First-principles data

gaseous C6F6 (name: hexafluorobenzene) was studied in ωB97M-V//ωB97X-D3(BJ), where its C 2p component of the MO emptied upon vertical ionization equals 72 %, its F 2p component of the MO emptied upon vertical ionization equals 24 %, its portion of the vertically ionised orbital falling outside the shells occupied in the free atoms equals 5 % and its RMS radius of the vertically ionized orbital equals 1.9 Å.
gaseous nPr (name: propyl radical) was studied in ωB97M-V//ωB97X-D3(BJ), where its C 2p component of the MO emptied upon vertical ionization equals 88 %, its H 1s component of the MO emptied upon vertical ionization equals 11 % and its RMS radius of the vertically ionized orbital equals 1.4 Å.
gaseous SnH3Et (name: ethyltrihydridotin) was studied in ωB97M-V//ωB97X-D3(BJ), where its C 2p component of the MO emptied upon vertical ionization equals 52 %, its H 1s component of the MO emptied upon vertical ionization equals 22 %, its Sn 5p component of the MO emptied upon vertical ionization equals 22 % and its RMS radius of the vertically ionized orbital equals 1.9 Å.
Within ωB97M-V//ωB97X-D3(BJ), gaseous Ti(vinyl)(OMe)3 (name: trimethoxo(vinyl)titanium) is found to have a C 2p component of the MO emptied upon vertical ionization of 77 %, an O 2p component of the MO emptied upon vertical ionization of 6 %, a H 1s component of the MO emptied upon vertical ionization of 6 %, a Ti 3d component of the MO emptied upon vertical ionization of 5 % and an RMS radius of the vertically ionized orbital of 1.6 Å.